We ran HISS on a near-interface V_N–H defect in the Al₂SiO₅/GaN(0001) stack (interface 1 (Al₂SiO₅ on Ga-polar GaN(0001)), 1.5 Å into the GaN) (remark: one site in one model; one charge is only metastable; includes a wider rearrangement of the stack; its depth differs with its charge; the same calculation in HSE06 missed its lab check) and found that its energy of the -1/-2 transition level relative to the valence-band edge of GaN is 4.25 eV.
When the reaction NiCl2* → NiCl* + Cl* on Ni-terminated δ-Ni2Si(100) (axes b < a < c) precovered with 11.5 H per nm² (1.05 nm² cell) is calculated with harmonic transition-state theory on RPBE//rev-vdW-DF2, the log10 of the forward rate constant in s⁻¹ at 200 °C is 9.6, the log10 of the forward rate constant in s⁻¹ at 300 °C is 10.2, the log10 of the forward rate constant in s⁻¹ at 400 °C is 10.6 and the log10 of the unblocked reaction probability per gas-surface encounter at 300 °C (no blocking by the layer) is 0.0.